DFT results

the reaction CH3CHCH* → CH3CCH* + H* on Cu(111); RPBE//rev-vdW-DF2 (remark: not checked against measurements); reaction energy for separately adsorbed reactants and products: 0.27 eV
low-cristobalite SiO2(101) with 4.9 single silanol groups per square nanometre, reaction O-InMe2* + O3 → O-InMe(CH2-OOOH)* (oxidant's insertion; following O-H* + InMe3 → O-InMe2* + CH4; the grafted In is bonded to one O and one OH of the surface), 1.63 nm² surface cell; r2SCAN+rVV10 (remark: not checked against measurements; one determinant describes ozone poorly); ETS relative to separated reactants: 0.27 eV; energy barrier of the reverse step: 2.30 eV
cubic ruthenium monoaluminide in #221, under uniaxial tension along [100], all other stress components relaxed; DFT (r2SCAN); interatomic distance for the most elongated Ru–Ru neighbor pair under 20% tensile strain: 3.577 Å
clean GaN(11-20), reaction H2O(g) → OH* + H* (dissociative adsorption; OH goes to the Ga atom and H to the N atom) at two bonded surface atoms (bare Ga and bare N), 1.14 nm² cell; transition-state theory on HSE06-D3(BJ)//r2SCAN+rVV10 (remark: r2SCAN+rVV10 missed its lab check on barriers); base-10 logarithm of the per-site rate (s⁻¹, per free site) of barrier crossing from the gas at 1 Torr and 700 °C: 4.4; base-10 logarithm of the per-site rate (s⁻¹, per free site) of barrier crossing from the gas at 1 Torr and 900 °C: 4.1; base-10 logarithm of the per-site rate (s⁻¹, per free site) of barrier crossing from the gas at 1 Torr and 1100 °C: 3.9; log10 of the rate coefficient in s⁻¹ for crossing the barrier out of the adsorbed state at 700 °C: 8.2; log10 of the rate coefficient in s⁻¹ for crossing the barrier out of the adsorbed state at 900 °C: 9.1; log10 of the rate coefficient in s⁻¹ for crossing the barrier out of the adsorbed state at 1100 °C: 9.8
the gas-phase ion-pair formation e⁻ + TiF4(C2H4) → TiF4⁻ + C2H4⁺ + e⁻; r2SCAN-D4//ωB97X-D3(BJ) (remark: not checked against measurements); thermodynamic threshold energy at 0 K: 9.19 eV
the transition state of the gas-phase reaction Hf(CH3)2Cp2 + SiH(OSiH3)3 → HfH(CH3)2Cp + Si(OSiH3)3(cyclo[CHCHCHCHCH]), singlet path; second reactant: a molecular model of a hydride; surface modeled: silica; ωB97X-D3(BJ) (remark: another of the model's groups binds in the highest saddle, which may lie too low); breaking Hf–C bond length: 2.51 Å; Mayer bond order of the breaking Hf–C bond: 0.71; breaking Si–H bond length: 1.50 Å; Mayer bond order of the breaking Si–H bond: 0.74; Hf-H distance (forming bond): 2.26 Å; Mayer bond index for the forming Hf-H bond: 0.21
gas-phase ion-pair formation e⁻ + GeMe3(OPh) → GeMe2(OPh)⁺ + CH3⁻ + e⁻; B2GP-PLYP-D3(BJ)//ωB97X-D3(BJ) (remark: not checked against measurements); thermodynamic threshold energy at 0 K: 9.78 eV
O interstitial near the amorphous SiO2/amorphous InGaZnO4 interface, a-InGaZnO4, distance to interface 2: 6.2 Å, bonded neighbors at q = +2: 1 In, 1 O, 1 Zn, at q = -2: 2 Ga, 1 In, 1 Zn; hybrid DFT (HSE06) (remark: one site in one model; shallow levels aren't counted; includes a wider rearrangement of the stack; the defect moves or rebonds away from this site; its depth differs with its charge); preferred charge state for a Fermi level at the valence band top of amorphous InGaZnO4: 2 e; defect charge state with the Fermi level at the conduction band edge of amorphous InGaZnO4: -2 e